Simulation summary

formula & space group & case & method & remark & result & lab value \\
\hline
Ru2Al11Pb & P1 & far pair & HSE & doubtful: the average over energy may be far from the value at the Fermi level itself, and can even change the other way & density of states N(E) averaged over approximately E$_F$ ± 0.4 eV 0.239 states/eV per atom & - \\
LaScBi2O6 & R3 & N substitutional on O (NO) (site 2 of 2), sublattice concentration 1/24 & r²SCAN & doubtful: the cell isn't fully relaxed & ΔE$_{sub}$ 4.53 eV & - \\
intermetallic LaYInGa(110) surface & P4mm & t$_{film}$ = 10.4 Å & GGA-PBEsol & - & surface energy per unit area 1.00 J m-2 & - \\
strontium copper nickel antimonide Sr$_2$CuNi$_3$Sb$_4$ & P-4m2 & - & HSE & - & density of states N(E) averaged over approximately E$_F$ ± 0.4 eV 0.389 states/eV per atom & - \\
WK$_3$O$_3$F$_3$ & R3 & neutral O vacancy, calculated in a cell of 30 atoms & GGA-PBEsol & - & theoretical widest gap in the density of states around E$_F$ 3.019 eV; theoretical HOMO-LUMO energy gap ΔE$_{HL}$ 1.145 eV & undoped WK3O3F3 (phase not stated): band gap 4.3 eV (single crystal, inter-band transition energy) \\
intermetallic Zr$_5$Sn$_3$ & P6$_3$/mcm & Cd substituting for Sn, site fraction 1/12 & GGA-PBEsol & - & density of states N(E) averaged over approximately E$_F$ ± 0.4 eV 0.654 states/eV per atom & - \\
Ni$_2$Ac$_4$Mg$_2$O$_{11}$N & P4/mmm & middle impurity pair & CAM-B3LYP & doubtful: it includes the strain energy of another functional's geometry & pair interaction energy (negative = attractive) -0.489 eV & - \\
Ru$_3$GeSi$_2$(110) surface & P4/mmm & t$_{film}$ = 8.3 Å & r2SCAN-L & - & density of states N(E) averaged over approximately E$_F$ ± 0.2 eV 0.479 states/eV per atom & - \\